At the GGA-PBEsol level, AgAlScZn [F$\bar{4}$3m] shows a Debye temperature from elastic constants of 324.4 K.
According to SG4, AsGeK [R3m] has a Debye temperature from elastic constants of 269.9 K.
According to PET-OMAD-S (machine-learned potential), In5AlP6 [Pmm2] has a Debye temperature from elastic constants of 307.0 K.
According to GGA-PBEsol, Br$_{2}$Hf$_{2}$HgI$_{2}$ [C2/m] has a Debye temperature from elastic constants of 122.7 K.